First-principles data

r2SCAN+U predicts that Co2 Hg1 O4 (Fd3̄m, cubic) has an E_f of -0.95 eV atom⁻¹.

r2SCAN meta-GGA predicts that B2 In1 Ir5 Sc2 (P4/mbm, tetragonal) has an E_f of -0.81 eV atom⁻¹.

HSE06 hybrid DFT gives Hf1 O6 Ti2 (Pbcn, orthorhombic) an E_f of -3.33 eV atom⁻¹.

r2SCAN meta-GGA gives B3 N1 O11 Si4 (P6̄, hexagonal) an E_f of -2.65 eV atom⁻¹.